At the rev-vdW-DF2 level, GeSi4C5 (space group R3m) shows a ΔE$_f$ of 0.5 eV/atom.